vdW-DF-C09 predicts that a (001) slab of W$_{2}$MoSi$_{6}$ [C222] (19.8 Å film) has a work function of 4.21 eV. HSE06 hybrid DFT gives a (11-20) slab of ordered Sc$_{0.5}$Al$_{0.5}$N [P3m1] (10.0 Å film) an ionization energy of 4.94 eV. DFT (PBEsol) predicts that a neutral Cr interstitial in Cr2O3 [R-3c] (40-atom cell) has a net spin moment of the cell of 0.000 μB and a largest spin moment on one atom of 2.109 μB. rev-vdW-DF2 predicts that a sheet of TiAsI [P3m1] (1 layer) has a cleavage energy of 0.41 J/m2.